{"compound": "Hf2ZrCN2", "space_group": "C2/m", "system": "O_N defect, 1 in every 10 substituted", "method": "HSE06", "electronic density of states near the Fermi level (within about 0.4 eV) [states/eV per atom]": 0.222}
{"compound": "Ca3MgIn12", "space_group": "P4/mmm", "system": "neutral In vacancy (site 3 of 5), 32-atom cell", "method": "r²SCAN", "electronic density of states near the Fermi level (within about 0.4 eV) [states/eV per atom]": 0.449}